Calculated properties

[r²SCAN+U] MoCaBaF₇ (No. 14): shear modulus = 20 GPa, Young's modulus = 53 GPa
[r²SCAN] Ba₃IrC₃N₃ (No. 176): theoretical density = 5.26 g/cm^3, energy relative to competing phases = -126 meV per atom, energy of cohesion = 5.82 eV atom⁻¹